{"compound": "TiWAl6", "space_group": "P4/mmm, tetragonal", "system": "biaxially strained by -0.8% in the (001) plane", "method": "EAM (force field)", "remark": "doubtful: it relaxed to a cell whose proportions differ from the given one's by over 8%", "minimum optical phonon frequency ω_min at the Γ point (imaginary modes negative) [cm^-1]": 86.75}